Compound  Case  Theory  Remark  0 K thermochemical limit for the reaction [eV]
the gas-phase dissociative ionization e⁻ + SnH2Et2 → SnH2Et⁺ + C2H5 + 2 e⁻  -  r2SCAN-D4//ωB97X-D3(BJ)  not checked against measurements  9.54
gas-phase dissociative ionization e⁻ + AlH2(NEtMe) → AlH(NEtMe)⁺ + H + 2 e⁻  -  ωB97M-V//ωB97X-D3(BJ)  not checked against measurements  9.81
gas-phase dissociative ionization e⁻ + InMe3(NCMe) → InMe2(NCMe)⁺ + CH3 + 2 e⁻  NCMe: acetonitrile  r2SCAN-D4//ωB97X-D3(BJ)  not checked against measurements  7.36
fragmentation of a free Co(OH) molecule into Co⁺ + OH⁻ by inelastic electron scattering  -  ωB97M-V//ωB97X-D3(BJ)  not checked against measurements; spin-contaminated  9.30
ion-pair production in the gas phase (e + CoCl(CO)2 → CO⁺ + CoCl(CO)⁻ + e)  -  r2SCAN-D4//ωB97X-D3(BJ)  not checked against measurements  13.10
ion-pair production in the gas phase (e + ZnCl2(NH3) → NH3⁺ + ZnCl2⁻ + e)  -  PBE0-D3(BJ)//ωB97X-D3(BJ)  not checked against measurements  9.74
electron-impact fragmentation of Rh(CO)3(NO) gas into the positive ion Rh(CO)3⁺ and the negative ion NO⁻  -  PBE0-D3(BJ)//ωB97X-D3(BJ)  not checked against measurements  8.76
gas-phase ion-pair formation e⁻ + PHEt → PH⁻ + C2H5⁺ + e⁻  -  CCSD(T)//ωB97X-D3(BJ)  not checked against measurements  9.83